Calculated properties

Compound & Symmetry & System & Functional & Remark & Result \\
\hline
CoPdTe4 & P2/m & - & PET-OMat-S (machine-learned potential) & - & ΔE$_{f}$ -0.28 eV per atom \\
ordered Mg$_{0.25}$Cd$_{0.5}$Zn$_{0.25}$Te & Cm & [001] axis strained uniaxially by +0.5% & LDA & - & effective mass of electrons 0.08 m0 \\
Pb$_{2}$ZrSnO$_{6}$ & P4mm & - & r2SCAN & - & calculated smallest direct gap 3.071 eV \\
Ga2NP & P-6m2 & - & PBE+D3(BJ) & - & mass per unit volume 3.921 g/cc; mean nearest-neighbour (NN) spacing 2.091 Å; a-axis length 3.621 Å; c-axis length 6.878 Å; ⟨d⟩ from the Ga site to its 3 NNs 2.091 Å \\
CaZn$_{3}$Cr$_{4}$O$_{12}$ & Im$\bar{3}$ & - & r2SCAN & - & highest spin moment of any atom 2.200 Bohr magnetons \\
CuAgCl$_{2}$ & P$\bar{4}$m2 & - & GFN1-xTB (tight binding) & doubtful: it relaxed to a cell whose proportions differ from the given one's by over 8% & effective mass of electrons 0.69 m0 \\
MoSnS$_{4}$ & P$\bar{3}$m1 & - & rev-vdW-DF2 & without LO-TO splitting & highest phonon wavenumber at q = 0 (without LO–TO splitting) 375 cm⁻¹ \\
CrTe$_{2}$ & Pa$\bar{3}$ & - & rev-vdW-DF2 & - & ΔE$_{f}$ -0.10 eV per atom \\
Au2PdAg & F-43m & - & PBE & - & volume 17.3 A^3/atom \\
Hf3S5Se & - & sheet, -0.75% biaxial strain in its plane & PBEsol & - & conduction band minimum below the vacuum level 5.18 eV \\
HfZrCN & P3m1 & [1$\bar{1}$00] axis strained uniaxially by +2.4% & PBE & - & volume 12.6 A^3/atom \\
ordered CuS$_{0.5}$Te$_{0.25}$Se$_{0.25}$ & P$\bar{6}$m2 & - & r2SCAN & doubtful: it includes the strain energy of another functional's geometry & ΔE$_{f}$ -0.05 eV per atom \\